DFT results

monoclinic Pr₅Si₃O₁₂N (Pm, no. 6) was studied in DFT (r2SCAN) (remark: 4f moments left out), where its magnetic moment equals 0.00 μB/atom. Within r²SCAN+rVV10, KOsWO6 (Imma) is found to have a magnetic moment of 0.00 μB/atom. Within DFT (r2SCAN), orthorhombic CaPt(CN)₂ (Imma, no. 74) is found to have a magnetic moment of 0.00 μB/atom. Within DFT (r2SCAN), orthorhombic CoIrB₂ (Pmc2₁, no. 26) is found to have a magnetic moment of 0.00 μB/atom. orthorhombic LaPtTe (Pnma, no. 62) was studied in DFT-PBE, where its magnetic moment equals 0.00 μB/atom. monoclinic V₆C₅ (C2/m, no. 12) was studied in DFT (r2SCAN), where its magnetic moment equals 0.00 μB/atom. orthorhombic RbPbF₃ (Pna2₁, no. 33) was studied in DFT (r2SCAN), where its magnetic moment equals 0.00 μB/atom. monoclinic Rb₇V₂Cl₁₁ (C2/m, no. 12) was studied in r²SCAN+rVV10, where its magnetic moment equals 0.00 μB/atom. Within r²SCAN+U, monoclinic K₂NiPtO₆ (C2/c, no. 15) is found to have a magnetic moment of 0.00 μB/atom. Within DFT (r2SCAN), RuRhZnSb (P4/nmm) is found to have a magnetic moment of 0.00 μB/atom. trigonal Cu₂AlCrO₄ (P-3m1, no. 164) was studied in r²SCAN+U, where its magnetic moment equals 0.00 μB/atom. orthorhombic Rb₂AcBr₅ (Pnma, no. 62) was studied in HSEsol, where its magnetic moment equals 0.00 μB/atom.